Calculations on TS(MoBr4 + SiH4 → Mo(SiH3)Br3 + HBr, gas-phase silylation) (triplet pathway) with ωB97X-D3(BJ) yield an interatomic distance R(H-Br) of the incipient bond of 1.65 Å and a H–Br Mayer bond order (forming bond) of 0.47.